Calculated properties

formula & system & theory & remark & shift of the vacuum level from the unmodified surface, relative to the potential deep in the slab [eV] \\
\hline
H-terminated Si(100)-(2×1), one H per dimer atom, with 3.4 HF per nm² adsorbed & 1.18 nm² cell & RPBE//r2SCAN+rVV10 & a rebuilt layer, which a real surface needn't reach; r2SCAN+rVV10 missed its lab check on level shifts & 0.59 \\
initially clean a-HfO$_2$ after O → 2 Cl exchange at 2.5 O sites per nm² & 1.20 nm² cell & rev-vdW-DF2//r2SCAN+rVV10 & a rebuilt layer, which a real surface needn't reach; one patch of a glass that a learned potential made & 0.73 \\
AlN(10$\bar{1}$0) (initially clean) + 3.2 HCl(ads) per nm² & 0.93 nm² cell & r2SCAN+rVV10 & - & 1.38 \\
initially clean α-Al$_2$O$_3$(0001) slab in which 2.9 oxygen atoms per nm² have each been exchanged for 2 Br & 1.37 nm² cell & r2SCAN+rVV10 & a rebuilt layer, which a real surface needn't reach & 3.09 \\
(10$\bar{1}$0)-oriented β-Si$_3$N$_4$ with HCl adsorbed on its bare surface to an areal density of 3.0 nm⁻² & 1.32 nm² cell & RPBE//r2SCAN+rVV10 & a rebuilt layer, which a real surface needn't reach & -0.37 \\
a rearranged form of bare β-Ga2O3(010), after replacing 5.1 O per nm² by 2 Br each & 1.37 nm² cell & RPBE//r2SCAN+rVV10 & a rebuilt layer, which a real surface needn't reach & 0.10 \\